First-principles data

Au adatom on Mo(211) by r2SCAN+rVV10 (remark: the slab's magnetism may be an artefact) => shortest adatom–Mo bond length at the saddle point of the hop with the lowest activation energy 2.71 Å, saddle-point height over the outermost atom of the clean surface, lowest-energy hopping path 1.48 Å, q_Bader(TS), lowest-barrier hop -0.65 e, absolute Hirshfeld spin moment of the adatom at the saddle point of the easiest hop 0.01 μB